DFT results

Compound; Case; Method; Remark; Barrier to permeation (highest point of the easiest path through the glass, relative to the free gas) [eV]; Barrier to diffusion (highest point of the easiest path through the glass, relative to the lowest site) [eV]
low-density amorphous form of SiO2; one HF molecule, bottleneck of one cell, ring = 11 Si + 11 O, d(bottleneck center–nearest atom) = 2.4 Å in the unperturbed host, guest–host d_min = 1.67 Å for H···O; r2SCAN on r2SCAN+rVV10 geometries; "not checked against measurements; the glass is a bond-switching model; one of the path's saddles is unconfirmed, so the barrier may be too low"; -0.03; 0.33